At4Na3Tl (space group Cmmm, No. 65) by r2SCAN+rVV10 shifted to the HSE06 gap -> na(589 nm) 2.29, index of refraction along b at a wavelength of 589 nm 2.27, refractive index along the c axis at 589 nm 2.25